{"compound": "HfZr₂N₃", "space_group": "I4/mmm", "method": "PET-OMat-S (machine-learned potential)", "energy relative to the ordered Cmcm structure [meV per atom]": -2.444}